Calculated properties

According to r2SCAN, the recoil ejection of Hf(OH) from the surface of OH-bearing amorphous HfO₂ with 6.7 OH per nm² (outward momentum normal to the surface imparted to the entire Hf(OH) moiety, attached via 6 Hf–O bonds with its Hf lying 2.22 Å beneath the topmost atom, 1.19 nm² simulation cell, 0 K) (remark: not checked against measurements; a learned potential made the glass) has an energy cost of removing a neutral Hf(OH) group with both fragment and surface held rigid of 20.17 eV.
According to r2SCAN, the recoil ejection of TiO from the surface of TiN(100) after 8.4 per nm² N-to-2 O replacements on the bare surface (kick along the outward normal to the entire TiO group with the ligands it shares with neighbours, 3 Ti–O and 1 O–Ti surface bonds, Ti 0.61 Å beneath the top atom, cell area 0.71 nm², 0 K) (remark: not checked against measurements) has an energy cost of removing a neutral TiO group with both fragment and surface held rigid of 13.28 eV.
At the r2SCAN+rVV10 on r2SCAN geometries level, the recoil ejection of AlF from the surface of initially bare Al(111), then modified (added F: 7.3 per nm²) (kick along the outward normal to the group AlF as a whole with ligands that it shared with its neighbours, which has 7 Al-Al and 1 F-Al bonds to the surface and whose Al lies 4.69 Å below the highest atom, 0.83 nm² cell at 0 K) (remark: the same calculation in r2SCAN missed its lab check on differences between elements' cohesive energies) shows an energy cost of removing a neutral AlF group with both fragment and surface held rigid of 4.38 eV.
At the RPBE on r2SCAN geometries level, the recoil ejection of MoCl from the surface of single-layer MoS₂ in which S has been replaced by Cl at a density of 2.9 per square nanometre (outward-normal kick to the whole MoCl group incl. shared ligands, 4 Mo-S, 1 Mo-Cl and 2 Cl-Mo bonds to the surface, Mo 1.90 Å below the highest atom, 1.40 nm² cell, 0 K) (remark: not checked against measurements) shows an energy cost of removing a neutral MoCl group with both fragment and surface held rigid of 7.87 eV.